Calculated properties

crystal & system & method & binding energy of the two layers [J/m²] \\
\hline
NiO2 & two-dimensional crystal, 2L, parallel, top-layer O over bottom-layer Ni & LDA & 0.161 \\
Sb2SSe2 & two-dimensional crystal, 2L, parallel, top-layer Se over bottom-layer S & r2SCAN+D4 & 0.254 \\